Simulation summary

formula & space group & theory & result \\
\hline
(NH4)2Mn(SO4)F3 & P21/c, No. 14 & r²SCAN+U+rVV10 & density-of-states mass of conduction electrons 18 m0; conduction-band effective DOS at room temperature 1.9e+21 per cm³; E(next same-spin CB) − E(lowest CB) 0.00 eV; hole effective mass mp* 8.0 m0; hole DOS effective mass 7.3 m0; valence band effective density of states Nv at room temperature 4.9e+20 per cm³ \\
YbBiO4 & P2/c, No. 13 & DFT (r2SCAN) & density-of-states mass of conduction electrons 0.33 m0; conduction-band effective DOS at room temperature 4.7e+18 per cm³; E(next same-spin CB) − E(lowest CB) 0.21 eV; hole effective mass mp* 4.9 m0; hole DOS effective mass 7.8 m0; valence band effective density of states Nv at room temperature 5.5e+20 per cm³ \\
Bi3NbO7 & C2221, No. 20 & DFT (r2SCAN) & density-of-states mass of conduction electrons 0.79 m0; conduction-band effective DOS at room temperature 1.8e+19 per cm³; energy separation between the two lowest conduction bands 0.29 eV; hole effective mass mp* 2.5 m0; hole DOS effective mass 5.6 m0; valence band effective density of states Nv at room temperature 3.3e+20 per cm³ \\
Cs2KMn3F12 & C2/c, No. 15 & r²SCAN+U & density-of-states mass of conduction electrons 12 m0; conduction-band effective DOS at room temperature 1e+21 per cm³; E(next same-spin CB) − E(lowest CB) 0.00 eV; energy separation to the opposite-spin conduction band minimum 1.84 eV; hole effective mass mp* 3.6 m0; hole DOS effective mass 3.7 m0 \\
C2H12BI3N2 & P21/m, No. 11 & r²SCAN+rVV10 & density-of-states mass of conduction electrons 2.5 m0; conduction-band effective DOS at room temperature 9.8e+19 per cm³; energy separation between the two lowest conduction bands 0.00 eV; hole effective mass mp* 0.31 m0; hole DOS effective mass 4.3 m0; valence band effective density of states Nv at room temperature 2.2e+20 per cm³ \\
CrZrNbO6 & P42nm, No. 102 & r²SCAN+U & density-of-states mass of conduction electrons 1.4 m0; conduction-band effective DOS at room temperature 4.2e+19 per cm³; E(next same-spin CB) − E(lowest CB) 0.31 eV; hole effective mass mp* 6.9 m0; hole DOS effective mass 10 m0; valence band effective density of states Nv at room temperature 8.5e+20 per cm³ \\
Rb2PdF5 & P4/mmm, No. 123 & DFT (r2SCAN) & density-of-states mass of conduction electrons 7.2 m0; conduction-band effective DOS at room temperature 4.9e+20 per cm³; E(next same-spin CB) − E(lowest CB) 0.00 eV; hole effective mass mp* 0.52 m0; hole DOS effective mass 6.5 m0; valence band effective density of states Nv at room temperature 4.2e+20 per cm³ \\
Na2Ni2PtO6 & C2/m & r²SCAN+U & density-of-states mass of conduction electrons 4.5 m0; conduction-band effective DOS at room temperature 2.4e+20 per cm³; E(next same-spin CB) − E(lowest CB) 1.64 eV; hole effective mass mp* 5.1 m0; hole DOS effective mass 7.5 m0; valence band effective density of states Nv at room temperature 5.1e+20 per cm³ \\
SrCaPdO3 & C2/m, No. 12 & DFT (r2SCAN) & density-of-states mass of conduction electrons 1.5 m0; conduction-band effective DOS at room temperature 4.7e+19 per cm³; energy separation between the two lowest conduction bands 0.11 eV; hole effective mass mp* 1.8 m0; hole DOS effective mass 5.7 m0; valence band effective density of states Nv at room temperature 3.5e+20 per cm³ \\
Rb2Hf6O13 & C2/m, No. 12 & DFT (r2SCAN) & density-of-states mass of conduction electrons 0.62 m0; conduction-band effective DOS at room temperature 1.2e+19 per cm³; energy separation between the two lowest conduction bands 0.34 eV; hole effective mass mp* 11 m0; hole DOS effective mass 12 m0; valence band effective density of states Nv at room temperature 1e+21 per cm³ \\
Ba2CrPaS6 & P21/c, No. 14 & DFT (r2SCAN) & density-of-states mass of conduction electrons 9.1 m0; conduction-band effective DOS at room temperature 6.9e+20 per cm³; E(next same-spin CB) − E(lowest CB) 0.00 eV; hole effective mass mp* 1.9 m0; hole DOS effective mass 4.8 m0; valence band effective density of states Nv at room temperature 2.7e+20 per cm³ \\
K4Zn3SnF12 & Im-3m, No. 229 & DFT (r2SCAN) & density-of-states mass of conduction electrons 3.7 m0; conduction-band effective DOS at room temperature 1.8e+20 per cm³; energy separation between the two lowest conduction bands 0.71 eV; hole effective mass mp* 1.1 m0; hole DOS effective mass 1.1 m0; valence band effective density of states Nv at room temperature 2.9e+19 per cm³ \\